First-principles data

When CsK2ScCl6 [R3] is calculated with r2SCAN+rVV10, the E_form is -2.39 eV/atom.

We ran r²SCAN on Cs5Pt2At [I4/mcm] and found that its principal EFG component Vzz at the At site is -3.72 ×10²¹ V/m² and its asymmetry parameter of the electric field gradient at At is 0.00.

We ran HSE on AgTe2F9 [P-1] and found that its theoretical direct band gap is 5.52 eV, its theoretical energy gap including spin-orbit interaction is 5.28 eV and its theoretical minimum direct band gap with spin-orbit coupling is 5.30 eV.

When MgCrF6 [P312] is calculated with r2SCAN+U, the TN is 2.6 K, the molecular-field ordering temperature is 3.5 K, the θCW is 0.29 K, the bandwidth of the spin-wave dispersion is 1.1 meV and the maximum magnon velocity v_max is 0.28 km s⁻¹.

We ran r2SCAN+rVV10 on CuCrTe4 [C2/m] and found that its per-atom electron population of the occupied Te(5p) states is 4.3 and its occupied Te 5p band centre relative to EF is -3.14 eV.

We ran r²SCAN on sodium yttrium pyrophosphate (NaYP2O7) [P2_1] and found that its 46 component of the elastic stiffness tensor in Voigt notation is -1.0 GPa.

When Y2ScPd [P4/mmm] is calculated with r²SCAN, the small-sphere absorption in water over the 400–700 nm range is 27 μm²/μm³ and the small-sphere absorption in water over the 700–1350 nm range is 5.7 μm²/μm³.

When Hf2SbSe2 [R-3m] is calculated with r2SCAN+rVV10, the D(EF) is 0.41 per eV per atom.

We ran r2SCAN+rVV10 on MnSeI [Pmmn] and found that its DOS(EF) (with SOC) is 0.66 per eV per atom.

We ran r²SCAN on BaLa3Ru [Pmmm] and found that its real relative permittivity (n² − k²) at 633 nm is -1.6 and its optical dielectric constant (imaginary part, 633 nm) is 17.

We ran r2SCAN+rVV10 on LiH4IO6·H2O [P-1] and found that its nearest-neighbour H–O distance is 0.97 Å, its nearest-neighbour I–O distance is 1.80 Å and its nearest-neighbour Li–O distance is 1.98 Å.

We ran r²SCAN on HfPd6Sb [P4/mmm] and found that its Im ε_inter at ħω = 0.5 eV is 17, its Im ε_inter at ħω = 0.75 eV is 25, its Im ε_inter at ħω = 1 eV is 27, its Im ε_inter at ħω = 1.25 eV is 30, its Im ε_inter at ħω = 1.5 eV is 30 and its Im ε_inter at ħω = 2 eV is 26.

We ran r²SCAN on CoInAs [Pmn2_1] and found that its net spin moment is 0.00 μB/atom.

We ran r²SCAN on Ca2Ag3Sn2 [C2/m] and found that its Ca 3d PDOS at EF (states/eV/Ca atom) is 0.25, its Ag 4d PDOS at EF (states/eV/Ag atom) is 0.037, its Sn 5s PDOS at EF (states/eV/Sn atom) is 0.028 and its Sn 5p PDOS at EF (states/eV/Sn atom) is 0.37.

We ran r²SCAN on Ca(SCN)2 [C2/c] and found that its electron effective mass along the b axis is 0.84 m_e, its electron effective mass at 18° from the a axis is 4.0 m_e and its me* (18° from c*) is 7.7 m_e.

When C5H6BiCl4N [Cc] is calculated with r2SCAN+rVV10 shifted to the HSE06 gap, the index of refraction at 589 nm almost perpendicular to the ab-plane is 1.84, the n(589 nm) at 7° from the a axis is 1.98 and the refractive index along the b axis at 589 nm is 1.98.

We ran r2SCAN+rVV10 shifted to the HSE06 gap on K5CuTeS2 [P4/mmm] and found that its n(E ⊥ c) at 589 nm is 1.83 and its refractive index along the c axis at 589 nm is 1.91.

When Ba2AuGa7 [P-4m2] is calculated with r²SCAN, the Im ε_inter at ħω = 3 eV is 16 and the Im ε_inter at ħω = 5 eV is 6.1.

When CsTcHCl6 [Cm] is calculated with r2SCAN+rVV10, the V/N is 27.7 Å³ per atom.

When C12H12BiCl3N2 [P-1] is calculated with r2SCAN+rVV10, the principal EFG component Vzz at the Bi site is 9.92 ×10²¹ V/m², the asymmetry parameter of the electric field gradient at Bi is 0.61, the Bi quadrupolar coupling magnitude is 101 MHz and the position of the highest-frequency peak in the bismuth NQR spectrum is 16.4 MHz.

We ran r2SCAN+rVV10 on Hg5I2 [C2/m] and found that its hydrostatic pressure coefficient of the energy gap is -263 meV/GPa, its theoretical band-gap deformation potential dE_g/d ln V is 5.53 eV, its theoretical slope of the minimum direct gap vs. ln(V/V0) is 5.46 eV and its B is 21.1 GPa.

When Hf3Ir5 [Cmmm] is calculated with r²SCAN, the CIE 1976 lightness is 78, the a* coordinate in CIELAB color space is -1, the b* is 4 and the CIELAB chroma is 4.

We ran r²SCAN on Sc6ZnGa5 [Cmmm] and found that its per-atom electron population of the occupied Ga(4p) states is 2.5 and its occupied Ga 4p band centre relative to EF is -2.63 eV.

We ran r2SCAN+rVV10 on C17H13NO4Ti [P21] and found that its b-axis hole mass mh,b is 5.9 m_e and its hole effective mass along a is 7.9 m_e.

When Y2PtZn3 [Pmm2] is calculated with r²SCAN, the bulk modulus B is 85 GPa.

We ran r2SCAN+rVV10 shifted to the HSE06 gap on RbGeClF2 [P2_1/m] and found that its direct-transition absorption onset at α = 1 × 10⁴ cm⁻¹ is 4.47 eV, its theoretical onset energy in excess of the band gap Eg is 0.02 eV, its direct-transition absorption onset at α = 10 × 10⁴ cm⁻¹ is 4.85 eV, its direct optical absorption coefficient α at λ = 589 nm is 0.00 per μm and its η_max of an ideal 0.5 μm thick solar cell (direct transitions only) is 0.0 %.

We ran HSE on Rb2NaLuBr6 [Fm-3m] and found that its theoretical electronic band gap is 5.41 eV.

We ran r2SCAN+U shifted to the HSE06 gap on BaFePoO6 [C2] and found that its theoretical onset energy in excess of the band gap Eg is 0.12 eV, its direct-transition absorption onset at α = 10 × 10⁴ cm⁻¹ is 3.08 eV, its direct optical absorption coefficient α at λ = 589 nm is 6.9 per μm and its η_max of an ideal 0.5 μm thick solar cell (direct transitions only) is 18.7 %.

When ZrRh2 [Pnma] is calculated with r²SCAN, the 11 component of the elastic stiffness tensor in Voigt notation is 319 GPa, the 12 component of the elastic stiffness tensor in Voigt notation is 156 GPa, the 13 component of the elastic stiffness tensor in Voigt notation is 137 GPa, the 22 component of the elastic stiffness tensor in Voigt notation is 262 GPa, the 23 component of the elastic stiffness tensor in Voigt notation is 183 GPa and the 33 component of the elastic stiffness tensor in Voigt notation is 291 GPa.

We ran r²SCAN on La3Mg2Zn [Cmmm] and found that its optical reflectivity R at 450 nm is 59 %, its optical reflectivity R at 550 nm is 60 %, its optical reflectivity R at 633 nm is 61 % and its optical reflectivity R at 650 nm is 61 %.

We ran r²SCAN on Sr2P3 [Pnna] and found that its D(EF) is 0.30 per eV per atom.

When Co(H2PO4)2·2H2O [P2_1/c] is calculated with r2SCAN+U+rVV10, the mean Co Bader volume is 9.4 Å3, the mean H Bader volume is 1.4 Å3, the mean P Bader volume is 2.8 Å3 and the mean O Bader volume is 15.8 Å3.